First-principles data

1. yttrium scandium indium nitride (YSc3InN5) in #160: PBEsol length of lattice vector a 3.255 Å, c-axis lattice parameter 39.49 Å
2. Ge3Si4 in #1: r2SCAN length of lattice vector a 3.912 Å, cell parameter along the b axis 6.770 Å, c-axis lattice parameter 11.72 Å
3. Pt2Si in I4/mmm, As substituting for Si, 1 in 8: PBEsol length of lattice vector a 3.917 Å, c-axis lattice parameter 6.071 Å, average bond length at the dopant site (8 nearest neighbors) 2.530 Å, volume change per atom 1.454 %
4. In3GaO6 in R3, Zn substituting for In (site 1 of 3), 1 in 12: PBEsol length of lattice vector a 5.372 Å, c-axis lattice parameter 14.20 Å, average bond length at the dopant site (6 nearest neighbors) 2.140 Å, volume change per atom -0.943 %